Within RPBE on r2SCAN geometries, In in solid solution in titanium boride (TiB₂) in P6/mmm (Δμ_i ≤ 0 and vacancy E_f ≥ 0 as the only bounds on the rich limits, no limits from other compounds) (remark: not checked against measurements; may not be converged with the cell's size; this route is in doubt) is found to have an equilibrium E_a for interstitial diffusion from the ground-state site, Ti-rich of 10.03 eV and an equilibrium E_a for interstitial diffusion from the ground-state site, B-rich of 13.14 eV.
An H atom (of a hydroxyl; nearest O at 1.003 and 1.59 Å; its O has In at 2.14 Å (which has 5 O), In at 2.18 Å (6 O), In at 2.59 Å (6 O)) at interstitial H (charge -1; as a hydroxyl; nearest metals In at 2.6 Å, In at 2.6 Å, In at 2.6 Å, Ga at 2.7 Å and Zn at 2.9 Å) in amorphous indium gallium zinc oxide with an atomic ratio of In:Ga:Zn = 5:1:6 was studied in r²SCAN (remark: such values missed their lab check, which had only other elements; a learned potential made the glass; it may ionize in a larger cell; metals trap two of the electrons, and in HSE06 such forms are almost never as stable as charge +1; includes a lasting rearrangement of the glass), where its C_Q(²H) equals 0.183 MHz and its asymmetry parameter η of the electric field gradient tensor equals 0.06.
A surface N atom (bonded to 2 H and Al, and to Al of the adsorbate; donating 2 H bonds to N; 0.2 Å above the adsorbate-free surface's top heavy atom) beside intact adsorbed AlMe2Cl on AlN(10-10), with one NH2 on each top Al and one H on each top N (coverage 1.08 per nm²) was studied in PBEsol ΔSCF on r2SCAN+rVV10 geometries (remark: its lab check passed, but had no case like this), where its E_B(N 1s) (adsorbate-free surface E_vac = 0, calibrated to one experimental line) equals 402.59 eV and its N 1s core-level shift with respect to the substrate line equals 1.65 eV.
Within ωB97M-V/C-PCM//B3LYP-D4, the breaking of the germanium–germanium bond in GeH(GeH₃)(OH)-GeH₃ (a molecular model of germanium) by the OH⁻ anion with the N(CH₃)₄⁺ cation in water (1 M pre-complexed etchant, +3 explicit H2O, associative route) (remark: this method missed its lab check) is found to have a ΔG_RC relative to isolated reactants (T = 25 °C) of 4.5 kJ/mol, a Gibbs free energy of the first transition state (Ge-O bond formation and H transfer) relative to the separated reactants at 25 °C of 30.4 kJ/mol, a ΔG for forming the first intermediate, an adduct, from the separate reactants at 25 °C of 25.9 kJ/mol, a G(INT2) − G(separated reactants) at 25 °C (bond broken, new group on the center) of 28.7 kJ/mol, a free energy of the third activated complex (H transfer) relative to the sum of the individual reactant free energies at 25 °C of 51.1 kJ/mol and a Gibbs energy ΔG of the post-reactive complex relative to the reactants at infinite separation (25 °C) of 3.1 kJ/mol.
OH⁻ attack on a Cd(OH)(H₂O)₂-SeH cluster representing CdSe with Cd–Se bond rupture in aqueous medium (1 M etchant, +3 explicit H2O, hydrolytic cleavage) was studied in LC-ωPBE-D3(BJ)/SMD//B3LYP-D4 (remark: this method missed its lab check; the change with temperature is unreliable; the metal has fewer neighbors than in many solids, so may react far more easily than its film; the metal may hold too few waters; ωB97M-V's barriers on metals are below measured ones), where its log10(k_Eyring/s⁻¹) per bond at 80 °C with 1 mol/L etchant equals 4.4.
A C atom (in CH3Cl2Si; bonded to 3 H and Si) of reacted SiMeCl3 (split into CH3Cl2Si (on Si and Ti) and Cl (on Ti)) on bare C54-TiSi2(001) (coverage 0.64 per nm²) was studied in RPBE ΔSCF on r2SCAN+rVV10 geometries (remark: not checked against measurements; the thin slab distorts; the surface is metastable, as it has a lower form; other products may be lower; a charge-transfer final state, so the main line may lie higher), where its core-level C 1s binding-energy shift (relative to C bonded to 3 H and Si in gaseous SiMeCl3, after adding the adsorbate-free surface's work function) equals -2.40 eV.
the gas-phase reaction Ga(iPr-amd)3 + H2O → Ga(OH)(iPr-amd)2 + HiPr-amd (iPr-amd: N,N'-diisopropylacetamidinato) was studied in transition-state theory on PBE0-D3(BJ) (remark: not checked against measurements; the barrier from the reactants' complex may be much higher), where its common logarithm of the pseudo-unimolecular rate constant in s⁻¹ at 200 °C with the co-reactant at 100 Pa equals -1.4, its common logarithm of the pseudo-unimolecular rate constant in s⁻¹ at 300 °C with the co-reactant at 100 Pa equals -0.8 and its common logarithm of the pseudo-unimolecular rate constant in s⁻¹ at 400 °C with the co-reactant at 100 Pa equals -0.4.
the gas-phase oxidative addition Ru(CH3)Cp(CO) + Cl2 → Ru(CH3)CpCl2(CO) was studied in ωB97X-D3(BJ), where its internuclear distance R(Cl–Cl) of the broken bond in the product structure equals 3.13 Å, its residual Mayer bond order of the cleaved Cl-Cl bond in the product equals 0.00, its d(Ru-Cl), shorter new bond, product equals 2.35 Å, its shorter new Ru-Cl bond in the product, Mayer bond order equals 0.88, its r(Ru–Cl) of the longer newly formed bond in the product equals 2.38 Å and its Mayer bond index of the longer new Ru–Cl bond in the product equals 0.89.
Within r2SCAN+rVV10, one He atom on defective freestanding ML 1H-WSe₂ (single Se vacancy in the top plane) is found to have a ΔE_ZPE from the free gas to the transition state for permeation of 0.107 eV.
a lone N₂ molecule on free-standing 2D 1H-MoS₂ with one S vacancy in the top plane and one in the bottom plane, as close as possible (transition-state structure for through-plane transport) was studied in r2SCAN+rVV10 (remark: the gas bonds to the opening on its way, and may stay there; the molecule can also react with the sheet), where its center-of-mass height h_COM measured from the sheet midplane equals 2.79 Å, its lateral distance of the center of mass from the defect center equals 0.37 Å, its acute inclination of the molecular axis to the sheet normal equals 21 deg, its Bader charge of the molecule equals -0.12 e, its minimum N(molecule)–Mo(membrane) separation equals 2.35 Å and its N-N internuclear distance in the molecule equals 1.107 Å.
Within B3LYP-D4/C-PCM with no outer waters, aqueous [Zr(C5H7O2)2(OH)2] (distorted octahedral, singlet, ligand bound by 4 carbonyl O; ligand, in any protonation state: acetylacetonate) is found to have an oxygen–hydrogen bond length for the most positive hydrogen of 0.966 Å, a zero point energy E_ZP of 646.4 kJ/mol and a zirconium coordination number (CN) of 6.
Within rev-vdW-DF2//r2SCAN+rVV10, the reaction H2S(g) → S(surface) + H2(g) on Si(100)-p(2×2) + 0.8 S/nm², adsorbed on the bare buckled-dimer surface (1.18 nm² supercell) (remark: r2SCAN+rVV10 missed its lab check on metals) is found to have a mean ΔE_rxn from zero up to this coverage of -1.58 eV.